DFT results

An ordered monolayer of the phosphonic acid C8H19O3P (R-PO(OH)2 → RPO3H* + ½ H2, R = octyl) on clean Ag(111) was studied in r2SCAN+rVV10 on rev-vdW-DF2 geometries (remark: not checked against measurements; a small difference, which magnifies errors), where its reaction energy ΔEr per molecule inserted into the monolayer (from 3.47 to 3.97 molecules/nm², negative if downhill) equals -2.5 eV and its reaction energy ΔEr per molecule inserted into the monolayer (from 3.97 to 4.63 molecules/nm², negative if downhill) equals -1.6 eV. an isolated system of one neutral calcium atom and one neutral vanadium atom (lowest unrestricted SCF solution located) was studied in scalar-relativistic r2SCAN, where its net number of unpaired spins at a separation of 0.5 Å equals 1, its net number of unpaired spins at a separation of 0.6 Å equals 1, its net number of unpaired spins at a separation of 0.7 Å equals 1, its net number of unpaired spins at a separation of 0.8 Å equals 1, its net number of unpaired spins at a separation of 0.9 Å equals 1 and its net number of unpaired spins at a separation of 1 Å equals 3. A silicon–germanium divacancy (V_Si–V_Ge) in zincblende GeSi [F-43m] (atomically ordered alloy, global-minimum geometry for each charge state q) was studied in HSEsol (remark: the spin is unsure; not checked against measurements), where its relaxation volume in charge state -3 with the Fermi level at the valence band maximum equals -36.9 Å3, its defect relaxation volume in charge state -3 at EF = E_CBM equals -28.9 Å3, its minimum dE_f/dε over defect orientations for biaxial tensile strain in the (001) plane, q = -3, EF at the VBM equals 226 meV/%, its maximum dE_f/dε over defect orientations for biaxial tensile strain in the (001) plane, q = -3, EF at the VBM equals 278 meV/%, its minimum ∂E_form/∂ε over orientations, uniaxial tension along [110] with lateral relaxation, charge state -3, Fermi level at Ev equals 80 meV/% and its formation energy change per unit tensile strain under [110] uniaxial stress, highest value over orientations, q = -3, EF at the valence band maximum equals 186 meV/%. Within hybrid DFT (HSE06), the fluorine-antimony pair (F_i–Sb_Si) in diamond cubic elemental silicon (lowest formation energy configuration for each q) (remark: the pair may not be bound) is found to have a formation enthalpy change ΔHf of the defect (q = +2, EF = E_VBM) at -1.5% hydrostatic volumetric strain of 238 meV, a formation enthalpy change ΔHf of the defect (q = +2, EF = E_VBM) at +1.5% hydrostatic volumetric strain of -231 meV, a change in defect formation energy at -2% biaxial strain in the (001) plane, most favorable orientation, charge state +2, Fermi level at the VBM of 575 meV, a change in defect formation energy at +2% biaxial strain in the (001) plane, most favorable orientation, charge state +2, Fermi level at the VBM of -61 meV, a change in defect formation energy at -1% strain under uniaxial stress along [110] for charge state +2, most favorable orientation, Fermi level at the VBM of 195 meV and a change in defect formation energy at +1% strain under uniaxial stress along [110] for charge state +2, most favorable orientation, Fermi level at the VBM of -58 meV. Within HSE06 (partly with r2SCAN force constants) + T-matrix and Boltzmann transport, Mg on C's site in C [Fd-3m] (charge -2, no free-carrier scattering, 1e20 defects/cm³) (remark: the same calculation in r2SCAN missed its lab check on dopants that give free carriers; from a small supercell, whose images affect the defect strongly) is found to have a LTC at 300 K with the defect modelled solely by its mass difference ΔM of 1380 W m-1 K-1 and a phonon thermal conductivity at 300 K with defect-induced force-constant changes but no mass difference of 807 W m-1 K-1. an excess Pb atom dissolved in porous OSG (SiCOH) at two methyl groups per three Si (in charge state +1, EF = (E_VBM + E_CBM)/2, averaged over the most favourable site per cell) was studied in PBEsol on r2SCAN geometries (remark: not checked against measurements; the glass is a bond-switching model), where its solution energy referenced to bulk Pb equals 2.28 eV and its E_sol vs. isolated Pb atom equals -1.06 eV. Within B2GP-PLYP-D3(BJ)//ωB97X-D3(BJ), the gas-phase dissociative ionization e⁻ + SnEtCl → SnCl + C2H5⁺ + 2 e⁻ (remark: not checked against measurements) is found to have a minimum energy thermochemically required for the reaction at 0 K of 10.24 eV. Within r2SCAN+rVV10, the reaction B-N + NH3 → B-NH2 + H-N of one molecule with one B-N bond in amorphous BN with sp² bonding (lowest value found among bonds of this type) (remark: this method missed its lab check on reaction energies; the glass is a bond-switching model) is found to have a reaction energy relative to the gas-phase molecule and the pristine glass (negative = exothermic) of -2.81 eV. Within LAK on r2SCAN geometries, an O atom (bonded to 2 In and 1 Ga at 1.80 to 2.23 Å) in amorphous In-Ga-Zn oxide (In:Ga:Zn = 4:1:1) (defect-free, quenched sample 1) (remark: such values missed their lab check; a learned potential made the glass) is found to have a C_Q(¹⁷O) of 4.25 MHz. Within DFT-LDA, Ca-substituted perovskite SrHfO3 (4 Ca on Sr sites per 8 formula units) (single quasirandom supercell, fully relaxed at zero pressure, Pm phase, pseudocubic lattice parameters a ≤ b ≤ c) (remark: not checked against measurements; the perovskite cell's tilts and polarity may come from its cation order; includes local shifts around the defects) is found to have an average polar displacement of Hf along a of 0.000 angstrom, a polar displacement parallel to b averaged over hafnium sites of 0.006 angstrom, a mean Hf polar displacement ⟨uc⟩ of 0.007 angstrom and a polarization estimated from nominal ionic charges of 2.0 μC/cm2. an isolated system of one neutral helium atom and one neutral tantalum atom (zero of energy at infinitely separated atoms, lowest electronic state obtained) was studied in scalar-relativistic PBE0 (remark: not checked against measurements), where its pair potential V(r) at r = 0.35 Å equals 664.0 eV, its pair potential V(r) at r = 0.4 Å equals 469.6 eV, its pair potential V(r) at r = 0.45 Å equals 339.0 eV and its pair potential V(r) at r = 0.5 Å equals 248.8 eV. Cerium substituting for gallium (Ce_Ga) in wurtzite gallium mononitride [P6_3mc] was studied in hybrid DFT (HSE06) (remark: not checked against measurements), where its most positive stable charge equals 1 e and its minimum stable charge state equals 0.00 e. Within HSE06 on r2SCAN geometries, an O atom (bonded to 1 In, 1 Ga and 1 Zn; 2.60 Å from the defect) at an O vacancy holding one H (charge -1; as H on metal; the missing O was bonded to 1 In, 1 Ga and 2 Zn; nearest metals Ga at 1.2 Å, Ga at 1.7 Å, Ga at 2.8 Å, Zn at 3.0 Å and In at 3.3 Å) in InGaZnO4 (amorphous, quench rate = 3 K/ps) (remark: such values missed their lab check; a learned potential made the glass; it may ionize in a larger cell; metals trap two of the electrons, and in HSE06 such forms are almost never as stable as charge +1; the sign means little, as η is near 1) is found to have a C_Q(¹⁷O) of 4.80 MHz. The etch step *AlF + HCl(g) → *AlF-Cl + H (on 1 O) (HCl splitting its H-Cl bond) on amorphous Al2O3 with 7.2 F per nm² (at a site with one Al that starts bonded to F at 1.78, O at 1.80, O at 1.88, O at 1.88 and O at 1.88 Å, 1.11 nm² cell) was studied in RPBE//r2SCAN+rVV10 (remark: not checked against measurements; one patch of a glass that a learned potential made; one site of one small amorphous model; the surface is metastable, as it has a lower form), where its adsorption energy E_ads before reaction (negative = exothermic) equals -0.28 eV. one adsorbed Rh atom at a B-type step (triangular microfacet) of Rh(111) with an alternating Rh–Sb step edge was studied in DFT (PBEsol) (remark: the same calculation in r2SCAN+rVV10 missed its lab check on barriers; the adatom is metastable, as it's lower once it enters or rearranges the surface; the added element's arrangement is assumed), where its hopping activation energy on the upper side of the step, on the terrace equals 0.213 eV, its migration barrier along the step bottom, by hopping equals 0.666 eV, its E_hop for descent over the step (from the upper edge) equals 0.773 eV, its ΔEES for the hopping mechanism, ETS(descent) − ETS(terrace) equals 0.761 eV, its step-down diffusion barrier via atomic exchange, relative to the upper-edge site equals 0.339 eV and its EES (exchange), descent saddle relative to terrace saddle equals 0.327 eV. Within DFT (r2SCAN), an In atom (neighbours O at 2.05, 2.12, 2.14, 2.18 and 2.53 Å; nearest metal Zn at 3.13 Å; 2.11 Å from the defect) at an O vacancy (charge +1; the missing O was bonded to 1 In, 1 Ga and 1 Zn; nearest metals Ga at 1.7 Å, Zn at 1.9 Å, In at 2.1 Å, In at 3.2 Å and Ga at 3.3 Å) in amorphous In-Ga-Zn oxide (In:Ga:Zn = 4:2:3) (remark: not checked against measurements; a learned potential made the glass; this method's Ga and In couplings were 30 to 70% too small in two measured radicals; the isotropic part lacks core polarization; this form is never the stable one in HSE06) is found to have a ¹¹⁵In isotropic hyperfine coupling constant of 36.5 MHz, a smallest-magnitude principal value of the ¹¹⁵In hyperfine tensor of 22.5 MHz, a middle eigenvalue of the In-115 hyperfine matrix (ordered by magnitude) of 25.5 MHz and a largest-magnitude principal value of the ¹¹⁵In hyperfine tensor of 61.5 MHz.